monoclinic FeHf₂ZrN₅ (Cm) was studied in r2SCAN, where its largest atomic moment equals 3.13 μB, its magnetisation equals 0.00 T and its size of the spin polarisation at Fermi level equals 0.00 %.
Within r2SCAN, rhombohedral Ce₃EuErN₅ (R3̄m) (remark: 4f moments left out; the magnetic order is undecided) is found to have a largest atomic moment of 6.52 μB, a magnetisation of 0.61 T, a size of the spin polarisation at Fermi level of 75 % and a lead of parallel spins over the best other order of 0.0 meV per magnetic atom.